When Pt3Ag2Cu in P-3m1 is calculated with GGA-PBEsol, the formation energy is -0.08 eV/atom.

When GaAlS3 in Cmc21 is calculated with DFT-LDA, the hole mass (harmonic mean over directions) is 0.751 m_e.

We ran DFT-LDA on α-quartz SiO2 and found that its energy relative to the P41212 structure is -11.73 meV/atom.

We ran HISS on T′-phase La2CuO4 (-2.25% (100) biaxial strain) and found that its density of states within about 0.2 eV of the Fermi level is 0.083 states/eV per atom, its energy relative to the unstrained cell is 10.58 meV/atom and its mean in-plane stress, positive in tension is -5.393 GPa.